1. T-phase (P42/nmc) Hf0.5Zr0.5O2 (100) film with 8 layers of metal ions and vacuum on both sides, 3.6 × 3.6 × 5.2 Å cell setting, Hf/Zr ordered in alternate layers, substitutional NH on 3 O site(s) per 37 Å² of each surface: r2SCAN on r2SCAN+rVV10 geometries (remark: not checked against measurements; it may have no barrier to the lower form; only metastable) surface energy per unit area (mean of both faces, relative to the crystal and free NH3 and H2O at 0 K) 2.83 J m-2, energy measured from bulk monoclinic (P21/c) and reservoirs of free NH3 and H2O at 0 K 932.8 meV per cation
2. substrate-free ZrO2 film with a thickness of 8 cation layers, cut parallel to the (010) plane of the polar Pca21 crystal, polar axis [001], H2O-covered surfaces (2 H2O/27 Å² each): LDA on r2SCAN+rVV10 geometries (remark: the same calculation in r2SCAN+rVV10 missed its lab check) surface energy per unit area (mean of both faces, relative to the crystal and free H2O at 0 K) -0.45 J m-2, adsorption energy per H2O relative to the bare film (negative if favorable) -1.990 eV
3. substrate-free HfO2 film with a thickness of 12 cation layers, cut parallel to the (001) plane of the polar Pca21 crystal, 2 adsorbed H2O per face in a 26 Å² cell, negative face given 1 H⁺ taken from the positive face, polar direction c: one-shot HSE06 on r2SCAN+rVV10 orbitals and geometries (remark: not checked against measurements) surface energy per unit area (mean of both faces, relative to the crystal and free H2O at 0 K) -0.08 J m-2, relative energy (references: bulk monoclinic P21/c and free H2O, 0 K) 61.0 meV per cation, parent-crystal ΔE vs. bulk monoclinic (P21/c) 71.9 meV per cation